First-principles data

r²SCAN on r²SCAN+rVV10 geometries predicts that the reaction Ge-O + HBr → Ge-Br + H-O of one molecule with one Ge-O bond in amorphous GeO2 (at one 1.75 Å bond picked as typical, with the attacked Ge bonded to 4 O, and the leaving O to 2 Ge at an angle of 135° to the bond) (remark: barely checked against measurements; a learned potential made the glass; other bonds change too; probably about 0.2 eV too low, to judge by coupled cluster on molecules; the highest of 2 saddles; the attacked bond doesn't fully break) has a relative TS energy ΔETS (w.r.t. the gas-phase reactant and guest-free glass) of 0.87 eV and a ΔE‡ relative to the molecule's lowest minimum beside the bond of 1.07 eV. rev-vdW-DF2 on r²SCAN+rVV10 geometries gives the reaction Si-N + H2 → Si-H + H-N of one molecule with one Si-N bond in hydrogenated amorphous silicon carbon nitride (SiCN:H) with 21 at.% H (model composition Si46N32C26H28) (at one 1.74 Å bond picked as typical, with the attacked Si bonded to 2 N and 2 C, and the leaving N to 3 Si at angles of 90° and 129° to the bond) (remark: barely checked against measurements; the glass is a bond-switching model; other bonds change too; this glass's gap and easiest reactions may be those of defects; probably about 0.2 eV too low, to judge by coupled cluster on molecules; the highest of 2 saddles; the attacked bond doesn't fully break) a relative TS energy ΔETS (w.r.t. the gas-phase reactant and guest-free glass) of 2.39 eV and a ΔE‡ relative to the molecule's lowest minimum beside the bond of 0.85 eV. HSE06-D3(BJ)//r²SCAN+rVV10 with a ωB97M-V cluster correction gives the etch step (*N)2SiF2 + HCl(g) → (*N)SiClF2 + *NH (HCl breaking the Si-N back bond; once the site has reacted with 1 HF) on β-Si3N4(10-10) slab capped with 4.5 NH2/nm² and 4.5 NH/nm² (1.32 nm² cell) (remark: r2SCAN+rVV10 missed its lab check on barriers; a higher saddle may lie on the way; the saddle covers only a later part of the step) a ΔETS vs. isolated reactants of 1.21 eV. ωB97M-V//r²SCAN+rVV10 predicts that the ligand transfer F* + Sn(acac)2 → acac* + SnF(acac), which hands acac to a top Al atom (originally bonded to 4 F and 2 O) on amorphous AlOF (1.39 nm² cell) (remark: r2SCAN+rVV10 missed its lab check on barriers; a lower path may exist; crowded by its periodic images; one site of one small amorphous model; the saddle covers only part of the step; the saddle may be that of another motion; the starting site has a lower form) has a ΔETS (relative to the separated reactants) of 0.15 eV. r²SCAN on r²SCAN+rVV10 geometries gives the reaction Zn-O + H2O → Zn-OH + H-O of one molecule with one Zn-O bond in amorphous ZnSnO3 (at one 2.06 Å bond picked as typical, with the attacked Zn bonded to 5 O, and the leaving O to 2 Sn and 2 Zn at angles of 104°, 109° and 110° to the bond) (remark: barely checked against measurements; a learned potential made the glass; other bonds change too; probably about 0.2 eV too low, to judge by coupled cluster on molecules; the search is unsure in glasses with a metal; the highest of 2 saddles; the H passes by way of another atom; the energy may include a settling of the glass; a higher saddle may lie on the way) a relative TS energy ΔETS (w.r.t. the gas-phase reactant and guest-free glass) of 1.53 eV. r²SCAN+rVV10 predicts that the reaction Se-Se + CH3OH → Se-OCH3 + H-Se of one molecule with one Se-Se bond in amorphous GeSe2 (lowest found in a search over such bonds) (remark: barely checked against measurements; a learned potential made the glass; probably about 0.2 eV too low, to judge by coupled cluster on molecules; a higher saddle may lie on the way) has a relative TS energy ΔETS (w.r.t. the gas-phase reactant and guest-free glass) of 1.30 eV. RPBE//r²SCAN+rVV10 predicts that the etch step (*NH)SiF2(CH3) + HF(g) + NH3(g) → *NH2 + NH3(g) + SiF3(CH3)(g) (HF breaking the last Si-N back bond, with NH3 as the proton's relay) on (101) surface of α-cristobalite SiO2 with a single-silanol density of 4.9 nm⁻² (1.63 nm² cell) (remark: r2SCAN+rVV10 missed its lab check on barriers; a lower path may exist) has a ΔETS vs. isolated reactants of -0.40 eV and a reverse barrier from the adsorbed products of 0.22 eV. RPBE//r²SCAN+rVV10 predicts that the reaction O-AlMe(OiPr)* + O3 → O-AlMe(OCMe2-OOOH)* (oxidant's insertion; following O-H* + AlMe2(OiPr) → O-AlMe(OiPr)* + CH4; the grafted Al is bonded to one O and one OH of the surface) on hydroxylated α-Al2O3(0001) with 15.3 bridging OH/nm² (1.37 nm² cell) (remark: not checked against measurements; a barrierless path may exist; a higher saddle may lie on the way; a lower path may exist; a spin crossing wasn't calculated; one determinant describes ozone poorly) has an energy of the transition state above the separated reactants of 0.12 eV and a reverse activation barrier Ea(rev) of 1.47 eV.